Calculations on cubic Ru (elemental ruthenium) [Fm-3m] (stretched along [111] with all other stress components relaxed to a constant 2 GPa hydrostatic tension, stress and strain in excess of their hydrostatic values) with r2SCAN meta-GGA (remark: past the first instability in r2SCAN) yield a strain enthalpy (at 20% tensile strain) of 591.3 meV/atom and a strain enthalpy (at 22.5% tensile strain) of 691.5 meV/atom.